one adsorbed Ti atom on an Mo(100) substrate / transition-state theory on RPBE with PBEsol's prefactor (remark: the same calculation in r2SCAN+rVV10 missed its lab check on barriers) / adatom hop rate per path along the easy diffusion direction at 25 °C: 0.15 s⁻¹ / adatom hop rate per path along the easy diffusion direction at 100 °C: 79 s⁻¹ / adatom hop rate per path along the easy diffusion direction at 250 °C: 98000 s⁻¹ / adatom hop rate per path along the easy diffusion direction at 400 °C: 5.1e+06 s⁻¹
single Ir adatom on 3% biaxially tensile-strained Cu(111) / transition-state theory on RPBE with r2SCAN+rVV10's prefactor (remark: not checked against measurements; functionals disagree on its spin) / adatom hop rate per path along the easy diffusion direction at 25 °C: 7.5e+10 s⁻¹
a single W adatom on one layer of pseudomorphic Pd on W(110) / transition-state theory on PBEsol with r2SCAN+rVV10's prefactor (remark: not checked against measurements; the added element's arrangement is assumed) / adatom hop rate per path along the easy diffusion direction at 25 °C: 0.00015 s⁻¹ / adatom hop rate per path along the easy diffusion direction at 100 °C: 0.31 s⁻¹ / adatom hop rate per path along the easy diffusion direction at 250 °C: 2000 s⁻¹ / adatom hop rate per path along the easy diffusion direction at 400 °C: 250000 s⁻¹
single Ta atom adsorbed on bare Si(100) in the p(2×2) asymmetric-dimer reconstruction / transition-state theory on r2SCAN+rVV10 (remark: this method missed its lab check on barriers) / adatom hop rate per path along the easy diffusion direction at 25 °C: 4.2e-24 s⁻¹ / adatom hop rate per path along the easy diffusion direction at 100 °C: 7.4e-17 s⁻¹ / adatom hop rate per path along the easy diffusion direction at 250 °C: 1.4e-08 s⁻¹ / adatom hop rate per path along the easy diffusion direction at 400 °C: 0.00053 s⁻¹
a single Co adatom on bare AlN(10-10) / transition-state theory on r2SCAN+rVV10 (remark: this method missed its lab check on barriers; functionals disagree on its spin) / adatom hop rate per path along the easy diffusion direction at 25 °C: 4.4e+06 s⁻¹ / adatom hop rate per path along the easy diffusion direction at 100 °C: 6.3e+07 s⁻¹ / adatom hop rate per path along the easy diffusion direction at 250 °C: 1.3e+09 s⁻¹ / adatom hop rate per path along the easy diffusion direction at 400 °C: 7.1e+09 s⁻¹
a single Ru adatom on Ru(0001) with Ge in a quarter of its top layer / transition-state theory on r2SCAN+rVV10 with PBEsol's prefactor (remark: not checked against measurements; the slab's magnetism may be an artefact; the added element's arrangement is assumed) / adatom hop rate per path along the easy diffusion direction at 25 °C: 83000 s⁻¹ / adatom hop rate per path along the easy diffusion direction at 100 °C: 2.9e+06 s⁻¹ / adatom hop rate per path along the easy diffusion direction at 250 °C: 1.7e+08 s⁻¹ / adatom hop rate per path along the easy diffusion direction at 400 °C: 1.6e+09 s⁻¹
one Cl adatom on bare c-TaN(100) (distorted) / transition-state theory on r2SCAN+rVV10 with rev-vdW-DF2's prefactor (remark: this method missed its lab check on barriers; the program warned about an electronic state; the slab's magnetism may be an artefact; a soft, vacancy-free slab, unlike the real crystal) / adatom hop rate per path along the easy diffusion direction at 25 °C: 1.7e+06 s⁻¹ / adatom hop rate per path along the easy diffusion direction at 100 °C: 2.9e+07 s⁻¹ / adatom hop rate per path along the easy diffusion direction at 250 °C: 7.4e+08 s⁻¹ / adatom hop rate per path along the easy diffusion direction at 400 °C: 4.5e+09 s⁻¹
lone Ir adatom on 3% biaxially compressed Rh(111) / transition-state theory on RPBE with PBEsol's prefactor (remark: not checked against measurements; functionals disagree on its spin) / adatom hop rate per path along the easy diffusion direction at 25 °C: 6.3e+08 s⁻¹ / adatom hop rate per path along the easy diffusion direction at 100 °C: 3.1e+09 s⁻¹ / adatom hop rate per path along the easy diffusion direction at 250 °C: 1.9e+10 s⁻¹ / adatom hop rate per path along the easy diffusion direction at 400 °C: 5.4e+10 s⁻¹
single Ir adatom on bare Ti-terminated TiN(111) / transition-state theory on RPBE with rev-vdW-DF2's prefactor (remark: the same calculation in r2SCAN+rVV10 missed its lab check on barriers; the program warned about an electronic state; the slab's magnetism may be an artefact) / adatom hop rate per path along the easy diffusion direction at 25 °C: 1.4e+07 s⁻¹ / adatom hop rate per path along the easy diffusion direction at 100 °C: 1.4e+08 s⁻¹ / adatom hop rate per path along the easy diffusion direction at 250 °C: 2.1e+09 s⁻¹ / adatom hop rate per path along the easy diffusion direction at 400 °C: 9.2e+09 s⁻¹
single adatom of Cu on a one-layer-thick MoSe₂ sheet / transition-state theory on HSE06//r2SCAN+rVV10 with r2SCAN+rVV10's prefactor (remark: the same calculation in r2SCAN+rVV10 missed its lab check on barriers) / adatom hop rate per path along the easy diffusion direction at 25 °C: 9.1e+08 s⁻¹ / adatom hop rate per path along the easy diffusion direction at 100 °C: 5.2e+09 s⁻¹ / adatom hop rate per path along the easy diffusion direction at 250 °C: 3.8e+10 s⁻¹ / adatom hop rate per path along the easy diffusion direction at 400 °C: 1.1e+11 s⁻¹
individual Al adatom on monolayer graphene / transition-state theory on rev-vdW-DF2 with r2SCAN+rVV10's prefactor (remark: the same calculation in r2SCAN+rVV10 missed its lab check on barriers) / adatom hop rate per path along the easy diffusion direction at 25 °C: 6e+10 s⁻¹
one adsorbed Al atom on an Ag(111) substrate / transition-state theory on PBEsol with r2SCAN+rVV10's prefactor (remark: the same calculation in r2SCAN+rVV10 missed its lab check on barriers; only a scale, as the barrier is under 3 kT) / adatom hop rate per path along the easy diffusion direction at 25 °C: 1.5e+11 s⁻¹ / adatom hop rate per path along the easy diffusion direction at 100 °C: 2.7e+11 s⁻¹ / adatom hop rate per path along the easy diffusion direction at 250 °C: 5.1e+11 s⁻¹ / adatom hop rate per path along the easy diffusion direction at 400 °C: 7.3e+11 s⁻¹